Task: estimate the PBE result for the Cd₂SSe(112̄0) surface (space group No. 166) (4.0 Å thick).
Answer: ionisation energy 5.37 eV

Q: What does HSE06@PBE give for the Al₃P₂As(100) surface (space group No. 31) (3.9 Å thick)?
A: The ionisation energy is 6.35 eV.

Q: What does r²SCAN give for a 2D sheet of Sn₂ZrPtTe₂S₂Se₄ (remark: doubtful)?
A: The ionisation energy is 5.46 eV.

Q: What does r²SCAN+rVV10 give for a (112̄0)-cut slab of InGaPAs (roughly 8 angstroms thick, using the ordered phase's crystallographic axes)?
A: The ionisation energy is 5.45 eV.

Q: What does PBE+D3(BJ) give for a 2D sheet of Bi₂SSeTe (space group No. 160) (number of layers: 1) (remark: doubtful)?
A: The ionisation energy is 5.89 eV.

Q: What does PBEsol give for the CuPt-ordered In₂AsSb(112̄0) surface (6.7 Å thick)?
A: The ionisation energy is 4.75 eV.

Q: What does PBE+D3(BJ) give for a 2D sheet of Ti₂Sn₃S₁₀ (space group No. 12) (number of layers: 1)?
A: The ionisation energy is 6.38 eV.

Q: What does LDA give for the ferroelectric lithium metatantalate(112̄0) surface (5.2 Å thick)?
A: The ionisation energy is 6.50 eV.

Q: What does PBEsol give for the (101̄1) surface of C (carbon) (space group No. 148) (10.3 Å film with H-terminated surfaces)?
A: The ionisation energy is 3.92 eV.

Q: What does r²SCAN give for the wurtzite indium monophosphide(101̄0) surface (space group No. 186) (14.2 Å thick)?
A: The ionisation energy is 5.35 eV.
As measured, InP (F-43m) has an ionisation energy of 5.7 eV (sum of gap and electron affinity).

Task: estimate the PBEsol result for the MgLa₂TiO₆(010) surface (space group No. 14) (11.1 Å thick).
Answer: ionisation energy 5.79 eV

Task: estimate the BLYP result for the (010) surface of Pb₂ZrTiO₆ (lead zirconate titanate 50/50) (space group No. 38) (4.0 Å thick).
Answer: ionisation energy 4.51 eV

Q: What does LDA give for a sheet of rhombohedral CrCl3 (space group R-3) (1 layer)?
A: The ionisation energy is 6.67 eV.

Task: estimate the HSEsol result for the Mo₃InTe₃(0001) surface (space group No. 176) (9.2 Å thick).
Answer: ionisation energy 4.83 eV

Q: What does PBE give for the (111) surface of diamond cubic Si (space group Fd-3m) (15.8 Å film, hydrogen-capped)?
A: The ionisation energy is 4.76 eV.

Q: What does PBE give for the Al₄P₃As(112̄0) surface (space group No. 160) (9.8 Å thick)?
A: The ionisation energy is 5.56 eV.

Task: estimate the PBEsol result for the (001) surface of AgO (argentic oxide) (space group No. 88) (11.5 Å thick).
Answer: ionisation energy 5.90 eV

Task: estimate the PBEsol result for the (11-20) surface of Zn3STe2 (space group P3m1) (6.2 Å film).
Answer: ionisation energy 5.45 eV

Q: What does PBEsol give for the (010) surface of In3GaAs2Sb2 (space group Cm) (4.4 Å film)?
A: The ionisation energy is 4.97 eV.

Task: estimate the HSE06 result for neutral Se_Te in a sheet of Sb₂Se₂Te (35-atom host supercell) (remark: doubtful).
Answer: ionisation energy 5.26 eV

Task: estimate the PBE result for a 2D sheet of GeP (germanium monophosphide).
Answer: ionisation energy 5.66 eV

Task: estimate the PBEsol result for the (110) surface of metacinnabar (mercury(II) sulfide) (10.4 Å thick).
Answer: ionisation energy 5.51 eV
Experiment gives HgS (phase not stated) an ionisation energy of 5.9 eV (photoelectric threshold).

Q: What does HSE06@PBE give for the (110) surface of orthorhombic tridymite (SiO2) (space group C2221) (4.4 Å film)?
A: The ionisation energy is 9.72 eV.
Measurements on SiO2 (amorphous) find an ionisation energy of 9.4 eV.

Q: What does LDA give for the In₅As₃Sb₂(100) surface (space group No. 119) (6.7 Å thick)?
A: The ionisation energy is 4.73 eV.

Task: estimate the r²SCAN result for a 2D sheet of ScAgP₂S₆ (space group No. 163) (number of layers: 1).
Answer: ionisation energy 6.36 eV

Task: estimate the r²SCAN result for the (010) surface of Na₂SeO₄ (disodium selenate) (space group No. 70) (7.8 Å thick).
Answer: ionisation energy 7.29 eV

Q: What does PBE+D3(BJ) give for the CsKH₂F₄(100) surface (space group No. 97) (8.9 Å thick) (remark: doubtful: the cells may differ in a second way, such as a distortion that only some of them made, so their differences needn't come from the stated change)?
A: The ionisation energy is 7.49 eV.

Q: What does PBE give for the CdZn₄Se₅(100) surface (space group No. 119) (8.1 Å thick)?
A: The ionisation energy is 5.68 eV.

Q: What does PBEsol give for the MgCdF₄(100) surface (space group No. 65) (7.0 Å thick)?
A: The ionisation energy is 8.48 eV.

Q: What does rVV10 give for a 2D sheet of Hf₂ZrS₂Se₄ (space group No. 8) (2-layer-thick film)?
A: The ionisation energy is 5.85 eV.

Task: estimate the PBE result for the PbSnSTe(112̄0) surface (space group No. 160) (4.4 Å thick).
Answer: ionisation energy 4.71 eV

Q: What does PBE give for the α-germanium(II) telluride(112̄0) surface (6.2 Å thick)?
A: The ionisation energy is 4.69 eV.